formula & space group & system & functional & molybdenum heat of solution [eV] & ΔH_sol(Mo) at saturation [eV] & ΔV_rel(Mo) [Å3] \\
\hline
TiTa₃C₄ & Pm-3m & Mo in dilute solid solution & DFT (r2SCAN) & 0.22 & 0.54 & 0.2 \\
Ti₂WRh₉ & R3m & Mo in dilute solid solution & DFT (r2SCAN) & -1.20 & -0.16 & 0.1 \\
rock-salt zirconium nitride & Fm-3m & Mo in dilute solid solution & DFT (r2SCAN) & 0.48 & 0.58 & -3.6 \\